{"formula": "In₄NPAs₂", "sg": "Pmm2, #25", "case": "Sn on the In site (SnIn) (next to 1 N), 1 in 16", "xc": "BEEF-vdW", "calculated energy gap between occupied and unoccupied states [eV]": 0.000}
{"formula": "SnTiS₂Se₂", "sg": "P3̄m1, #164", "case": "neutral Se-site vacancy (VSe), 54-atom cell", "xc": "LDA", "calculated energy gap between occupied and unoccupied states [eV]": 0.000}
{"formula": "lead tin sulfide (Pb₃SnS₄)", "sg": "R3̄m, #166", "case": "neutral Sn-on-Pb antisite defect (SnPb) (site 1 of 2), 32-atom cell", "xc": "PBEsol", "calculated energy gap between occupied and unoccupied states [eV]": 0.030}
{"formula": "barium calcium aluminum arsenide (Ba₂CaAl₂As₄)", "sg": "P1̄, #2", "case": "Hg on the Al site (HgAl), 1 in 8", "xc": "vdW-DF3-opt1", "calculated energy gap between occupied and unoccupied states [eV]": 0.000}